Simulation summary

trigonal GaAlNAs in No. 156
functional: GGA-PBEsol
DOS within ~0.2 eV of E_F: 0.149 states/eV per atom
average band velocity magnitude at E_F: 3.939 10⁵ m/s

fcc copper
functional: revPBE
DOS within ~0.2 eV of E_F: 0.288 states/eV per atom
average band velocity magnitude at E_F: 11.31 10⁵ m/s

cubic AuIn2 in No. 225
functional: optB88-vdW
DOS within ~0.2 eV of E_F: 0.348 states/eV per atom
average band velocity magnitude at E_F: 11.73 10⁵ m/s

AlB2-type zirconium boride
functional: revPBE
DOS within ~0.2 eV of E_F: 0.104 states/eV per atom